Calculated properties

When KAgO₂ in Pmmm is calculated with LDA, the average volume per atom is 14.6 Å3/atom.